NiMn3Si4 in R3 by PBEsol+SOC -> DOS near EF (about ±0.2 eV) 0.734 states/eV per atom, largest atomic spin magnetic moment 0.387 μB, magnitude of the largest atomic orbital magnetic moment 0.001 μB
Sn3O in P4/mmm by r2SCAN meta-GGA (remark: doubtful) -> DOS near EF (about ±0.2 eV) 0.358 states/eV per atom, Fermi velocity averaged over the Fermi surface 9.146 10⁵ m/s
CoNiAl2 in Fm-3m, on the lattice of NiAgAl2 by PBEsol+SOC -> DOS near EF (about ±0.2 eV) 0.626 states/eV per atom, largest atomic spin magnetic moment 0.717 μB, magnitude of the largest atomic orbital magnetic moment 0.046 μB
As3Se2S2 in C2/m by DFT (PBEsol) -> DOS near EF (about ±0.2 eV) 0.266 states/eV per atom
AuIn in Pnma by rMS-RPBEl -> DOS near EF (about ±0.2 eV) 0.273 states/eV per atom
AgCoLa2Mg in P4/mmm by DFT (PBEsol) -> DOS near EF (about ±0.2 eV) 0.651 states/eV per atom
AgAuEr in I4mm by PBEsol+U -> DOS near EF (about ±0.2 eV) 1.988 states/eV per atom, Fermi velocity averaged over the Fermi surface 1.508 10⁵ m/s, spin polarization ratio near the Fermi energy -79.59 %, largest atomic spin magnetic moment 2.389 μB
AlPd3AuNi in P-6m2 by LDA+SOC (remark: doubtful) -> DOS near EF (about ±0.2 eV) 0.504 states/eV per atom
NbZrN in P4/nmm by mBEEF -> DOS near EF (about ±0.2 eV) 0.453 states/eV per atom
CV2 in P-3m1 by DFT-LDA -> DOS near EF (about ±0.2 eV) 0.597 states/eV per atom, Fermi velocity averaged over the Fermi surface 2.088 10⁵ m/s
InAg7 in Fm-3m by r2SCAN meta-GGA -> DOS near EF (about ±0.2 eV) 0.191 states/eV per atom
CrB-type vanadium monoboride, ε_[010] = -3%, uniaxial by r2SCAN meta-GGA -> DOS near EF (about ±0.2 eV) 0.276 states/eV per atom, Fermi velocity averaged over the Fermi surface 3.939 10⁵ m/s, strain energy Es 17.75 meV/atom, axial stress under uniaxial loading (tensile positive) -21.46 GPa
MnBPb in P2_1/m by DFT-LDA -> DOS near EF (about ±0.2 eV) 0.792 states/eV per atom, spin polarization ratio near the Fermi energy -30.35 %, largest atomic spin magnetic moment 3.020 μB
2H-NbSe2 in P63/mmc, +4.5% uniaxial strain along [1-100] by HISS -> DOS near EF (about ±0.2 eV) 0.774 states/eV per atom
Al3Ni3Co2 in Amm2, at 7.5 gigapascals by BEEF-vdW -> DOS near EF (about ±0.2 eV) 0.658 states/eV per atom, spin polarization ratio near the Fermi energy -52.86 %, largest atomic spin magnetic moment 0.868 μB
MgAu2Ga in Fm-3m by r2SCAN meta-GGA -> DOS near EF (about ±0.2 eV) 0.267 states/eV per atom
PtCoO3 in Cmmm by WC -> DOS near EF (about ±0.2 eV) 0.527 states/eV per atom, spin polarization ratio near the Fermi energy -81.35 %, largest atomic spin magnetic moment 2.557 μB
BaAg2Al in Cmcm by DFT (PBEsol) -> DOS near EF (about ±0.2 eV) 0.646 states/eV per atom
T′-La2CuO4 in I4/mmm, +5.4% shear strain between [001] and [110] by mBEEF -> DOS near EF (about ±0.2 eV) 0.108 states/eV per atom, strain energy Es 5.226 meV/atom, tangential stress 2.240 GPa
CuAgRh4 in Amm2 by BLYP -> DOS near EF (about ±0.2 eV) 1.695 states/eV per atom
AgSrO2 in P4/mmm by LDA+U -> DOS near EF (about ±0.2 eV) 0.150 states/eV per atom, Fermi velocity averaged over the Fermi surface 8.411 10⁵ m/s
In3Zn5La2 in P-4m2 by SOGGA (remark: doubtful) -> DOS near EF (about ±0.2 eV) 0.336 states/eV per atom
Ge5Si4C in Imm2, +1% biaxial strain parallel to (001), zero out-of-plane strain by DFT (PBEsol) -> DOS near EF (about ±0.2 eV) 0.129 states/eV per atom, strain energy Es 2.365 meV/atom, mean in-plane stress σ∥ (positive = tensile) 2.009 GPa
ordered Hf1.5Zr1.5TaN in Fmmm, lattice parameters set to Zr3Ti3Ta2N2 values by r2SCAN+SOC -> DOS near EF (about ±0.2 eV) 0.583 states/eV per atom